{"formula": "β-Si3N4", "case": "vacancy–hydrogen complex (V_N–H_i), 3-coordinate N site, mean N–Si bond length 1.74 Å, spin-only moments 0 μB (charge -2) and 1 μB (charge -3)", "xc": "HISS", "remark": "such values missed their lab check", "energy released on relaxing charge state -2 from the equilibrium geometry of charge state -3 to its own [eV]": 1.21, "Huang–Rhys factor for lattice relaxation after the charge-state change -3 → -2, evaluated in charge state -2": 21, "effective phonon energy ħΩ in charge state -2, along the -2/-3 configuration coordinate [meV]": 51, "energy released on relaxing charge state -3 from the equilibrium geometry of charge state -2 to its own [eV]": 1.05, "Huang–Rhys factor for lattice relaxation after the charge-state change -2 → -3, evaluated in charge state -3": 19, "effective phonon energy ħΩ in charge state -3, along the -2/-3 configuration coordinate [meV]": 48}
{"formula": "monoclinic HfO2", "sg": "P21/c", "case": "vacancy of O next to interstitial H, on the O site with 3 Hf neighbours at a mean 2.08 Å, net spin 0 μB at charge +1 and 1 μB at charge 0", "xc": "HISS", "remark": "one charge is never the lowest (negative U); such values missed their lab check", "energy released on relaxing charge state +1 from the equilibrium geometry of charge state 0 to its own [eV]": 1.03, "Huang–Rhys factor for lattice relaxation after the charge-state change 0 → +1, evaluated in charge state +1": 26, "effective phonon energy ħΩ in charge state +1, along the +1/0 configuration coordinate [meV]": 33, "effective phonon energy ħΩ in charge state 0, along the +1/0 configuration coordinate [meV]": 31}
{"formula": "B1 MgO", "case": "sodium on the magnesium site (Na_Mg), N↑ − N↓ equivalent to 1 μB at q = 0 and 0 μB at q = -1", "xc": "HISS", "remark": "from an extrapolated curve; such values missed their lab check", "energy released on relaxing charge state 0 from the equilibrium geometry of charge state -1 to its own [eV]": 1.20, "Huang–Rhys factor for lattice relaxation after the charge-state change -1 → 0, evaluated in charge state 0": 18}
{"formula": "hexagonal GaN", "case": "iron–vacancy complex (Fe_Ga–V_Ga), spin-polarized, total moment 6 μB at charge state -2 and 5 μB at charge state -3, not the lowest-energy structure but a metastable one at charge state -3", "xc": "r²SCAN", "remark": "the spin is unsure; a lower electronic state was found; such values missed their lab check", "energy released on relaxing charge state -2 from the equilibrium geometry of charge state -3 to its own [eV]": 0.34, "Huang–Rhys factor for lattice relaxation after the charge-state change -3 → -2, evaluated in charge state -2": 7.6, "effective phonon energy ħΩ in charge state -2, along the -2/-3 configuration coordinate [meV]": 33, "energy released on relaxing charge state -3 from the equilibrium geometry of charge state -2 to its own [eV]": 0.50, "Huang–Rhys factor for lattice relaxation after the charge-state change -2 → -3, evaluated in charge state -3": 11, "effective phonon energy ħΩ in charge state -3, along the -2/-3 configuration coordinate [meV]": 40}